DFT results

SiO2(101) (α-cristobalite, 4.9 single silanols/nm²), band of the O-H stretch of hydrogen-bonded OH bonded to Ge (one mode per cell) at the reacting site after the step Ge-O-H* + HfCl4 → Ge-O-HfCl3* + HCl (earlier: GeCl4 binds at O-H and loses Cl as HCl, then H2O replaces the grafted group's Cl with OH, releasing HCl (three times)), slab model with a cell area of 1.6 nm² by r2SCAN+rVV10 (remark: not checked against measurements; the product may have lower forms) → surface-normal component of the infrared intensity per cell 13 km/mol
NH2/NH-terminated β-Si3N4(0001) (6.0 NH2 nm⁻², 6.0 NH nm⁻²), band of the symmetric Ru-C stretch of C bonded to O and Ru (one mode per cell) at the reacting site after the step Ru(chd)(CO)3 → Ru(chd)(CO)2* + CO (chd = 1,3-cyclohexadiene), slab model with a cell area of 1.5 nm² by rev-vdW-DF2 (remark: not checked against measurements; the product may have lower forms; less sure, as it couples to atoms that were held) → surface-normal component of the infrared intensity per cell 0.3 km/mol
amorphous InGaZnO4 with 6.9 OH per nm², band of the bend of OH bonded to Ga (the lower in wavenumber of 2 such; one mode per cell) at the reacting site before the step O-H* + WF6 → O-WF5* + HF, 1.2 nm² cell by rev-vdW-DF2 (remark: not checked against measurements; one small patch, and a learned potential made the glass) → surface-normal component of the infrared intensity per cell 6.5 km/mol
Si(100)-(2×1) with 0.5 ML OH and 0.5 ML H (one of each on every dimer, OH all on one side of the row), band of the Si-O stretch of OH bonded to Si (one mode per cell) at the reacting site after the step O-H* + O-MoO2Cl* → (O)2MoO2* + HCl (earlier: MoO2Cl2 binds at O-H and loses Cl as HCl), slab model with a cell area of 1.2 nm² by r2SCAN+rVV10 (remark: not checked against measurements; the product may have lower forms) → surface-normal component of the infrared intensity per cell 34 km/mol
(-111) facet of monoclinic HfO2 hydroxylated to 2.3 terminal and 2.3 bridging OH sites per nm², band of the bend of OH bonded to two Hf (the 2nd highest in wavenumber of 5 such; one mode per cell) at the reacting site before the step O-H* + RuCp2 → O-Ru(C5H5)* + CpH, slab model with a cell area of 1.3 nm² by r2SCAN+rVV10 (remark: not checked against measurements) → surface-normal component of the infrared intensity per cell 35 km/mol